Formula & Symmetry & measured & Theory & Calculated E_gap [eV] \\
\hline
AgVO2(SeO3) & Pbcm & - & r2SCAN & 0.75 \\
Ca2SnS4 & Ama2, No. 40 & Ca2SnS4 (orthorhombic): band gap = 2.32 eV & HSE06 & 3.57 \\
Tl2Zn(H2P2O7)2·2H2O & P-1 & - & HSE06 & 6.38 \\
RbLaSeS & R3m, No. 160 & - & HSE06 & 3.15 \\
C15H13FN2S & P-1, No. 2 & - & r²SCAN+rVV10 & 2.89 \\
LiNbRhIn & F-43m, No. 216 & - & HSE06 & 1.10 \\
NaBeB3O6 & Pna21 & - & HSE06 & 7.18 \\
BaNiAtO6 & C2 & - & HSE06 & 2.21 \\